DFT results

According to TPSS, a (100) film of GaAlN2 (about 10 Å thick ({11-20} on the underlying hexagonal axes)) has an E_vac − E_VBM of 5.83 eV.
At the GGA-PBE level, a (001)-oriented slab of Na2CuInP2 (ca. 7 Å thick, outermost sodium exchanged for lithium) shows an E_vac − E_VBM of 3.43 eV.
According to PBE0@PBE, the (001) facet of ordered Mg0.6Zn0.4O (Immm) (22.7 Å thick film) has an E_vac − E_VBM of 7.56 eV.
At the HSE06@PBE level, the (100) facet of rutile GeO2 (6.7 Å thick film) shows an E_vac − E_VBM of 9.78 eV.
At the r2SCAN meta-GGA level, the (110) facet of zinc-blende AlN (18.6 Å thick film) shows an E_vac − E_VBM of 5.82 eV. Measurements on AlN (P63mc) find an ionisation energy of 9.5 eV (air-exposed epitaxial film, unchanged after sputter and anneal, synchrotron ARUPS).
According to PBE+D3(BJ), a 2D sheet of ordered Mg0.5Zn0.5Cl2 (P2/m) (1-layer-thick film) has an E_vac − E_VBM of 7.89 eV.
According to PBEsol+D3, the (10-10) facet of InN (9.3 Å thick film) has an E_vac − E_VBM of 5.21 eV.
According to rSCAN, the (010) facet of ordered GaAs0.5P0.5 (Cm) (17.6 Å thick film) has an E_vac − E_VBM of 5.33 eV.
At the rVV10 level, a 2D sheet of ordered MoS1.5Se0.5 (Cm) (1-layer-thick film) (remark: doubtful) shows an E_vac − E_VBM of 6.06 eV.
At the DFT-LDA level, the (11-20) facet of ordered In0.5Ga0.5Sb0.5As0.5 (P3m1) (4.3 Å thick film) shows an E_vac − E_VBM of 5.33 eV.
At the rSCAN level, a 2D sheet of ordered HfSe0.25S0.75Te shows an E_vac − E_VBM of 4.85 eV.
At the GGA-PBE level, the (11-20) facet of Ga2O3 (R-3) (10.2 Å thick film) shows an E_vac − E_VBM of 7.64 eV.
According to RPBE, the (010) facet of ordered Ga0.75Al0.25P0.5As0.5 (Cm) (5.9 Å thick film) has an E_vac − E_VBM of 5.12 eV.
According to RPBE+D3, a 2D sheet of 4H-SnS2 (2 monolayers) has an E_vac − E_VBM of 6.67 eV. In the lab, SnS2 (P-3m1) shows an ionisation energy of 6.54 eV.
At the GGA-PBEsol level, the (010) facet of Ta2O5 (Cmmm) (19.7 Å thick film) shows an E_vac − E_VBM of 5.67 eV.
According to GGA-PBEsol, the (11-20) facet of InBPAs (P3m1) (3.7 Å thick film) has an E_vac − E_VBM of 5.39 eV.
At the GGA-PBE level, the (10-10) surface of TlBiTe2 (R-3m) (7.9 Å film) shows an E_vac − E_VBM of 4.46 eV.
At the PBE0@PBE level, the (110) facet of Na3Cl2Br (I4/mmm) (5.7 Å thick film) shows an E_vac − E_VBM of 8.01 eV.
According to GGA-PBE, a 2D sheet of 1T-HfSe2 (1-layer-thick film) has an E_vac − E_VBM of 5.75 eV.
At the DFT-LDA level, the (11-20) surface of ScAlN2 (R-3m) (9.2 Å film) shows an E_vac − E_VBM of 4.09 eV.
According to HSE06 hybrid DFT, the (110) facet of rock-salt BaTe (4.9 Å thick film) has an E_vac − E_VBM of 4.90 eV. When BaTe (cubic, Fm-3m) is measured, the ionisation energy is 4.8 eV (298 K, photoelectric threshold).
At the PBE+D3(BJ) level, the (110) facet of rutile ZnF2 (10.2 Å thick film) shows an E_vac − E_VBM of 8.02 eV.
According to GGA-PBEsol, the (11-20) facet of PbS (P6_3mc) (6.2 Å thick film) has an E_vac − E_VBM of 4.96 eV. When PbS (Fm-3m) is measured, the ionisation energy is 5 eV (photoemission threshold).
According to HSE06 hybrid DFT, the (110) facet of zinc-blende Sn0.5Ge0.5 (d_slab = 10.8 Å, hydrogen termination) has an E_vac − E_VBM of 4.75 eV.
At the GGA-PBE level, the (001) facet of B1 MgSe (8.2 Å thick film) shows an E_vac − E_VBM of 5.35 eV.
According to r2SCAN meta-GGA, the (0001) surface of Rh2O3 (R-3c) (9.2 Å film) has an E_vac − E_VBM of 5.16 eV.
At the rev-vdW-DF2 level, a 2D sheet of 1T-PtSe2 (P-3m1) (2 monolayers) shows an E_vac − E_VBM of 4.93 eV.
At the HSE06@PBE level, the (110) facet of AlAs (10.0 Å thick film) shows an E_vac − E_VBM of 5.74 eV. In the lab, AlAs (F-43m) shows an ionisation energy of 6 eV.
According to PBE0@PBE, the (11-20) surface of Ga3AlAs4 (P3m1) (6.1 Å film) has an E_vac − E_VBM of 6.10 eV.
According to GGA-PBE, the (100) facet of ordered AgI0.5Br0.5 (P4/nmm) (4.3 Å thick film) has an E_vac − E_VBM of 5.67 eV.
At the r2SCAN meta-GGA level, the (111) surface of K2PdCl6 (Fm-3m) (11.5 Å film) shows an E_vac − E_VBM of 7.20 eV.
At the r2SCAN+rVV10 level, a 2D sheet of InTeI (P2_1/c) (2 monolayers) shows an E_vac − E_VBM of 6.09 eV.